ThGeO4 (I41/amd) / Boltzmann equation in r2SCAN / share of the lattice thermal conductivity that is tunnelling between modes at 600 K by the Boltzmann equation in r2SCAN: 8 % / mean lattice thermal conductivity in r2SCAN at 600 K: 5.5 W/(m K) / ratio of the best direction's lattice thermal conductivity to the worst's at 600 K by the Boltzmann equation in r2SCAN: 1.14 / lattice thermal conductivity in its worst direction at 600 K by the Boltzmann equation in r2SCAN: 5.24 W/(m K) / mean width of the phonons, as a share of their frequency, at 600 K by the Boltzmann equation in r2SCAN: 2.9 %